Pb4Sn2TaAsO13 (space group Pc) | r²SCAN | magnetic moment 0.00 Bohr magnetons per atom
Mg5Zn2Se7 (space group P3m1), (10-14) facet | r2SCAN+rVV10 (remark: may be polar) | E_surf 0.61 J/m2
Pb3Ce4Zr3O20 (space group Pmm2) | HSE06 | ΔH_f -2.60 eV/atom
CsZr2Ti3NbO13 (space group P-1), (100) facet | r²SCAN | IP 6.17 eV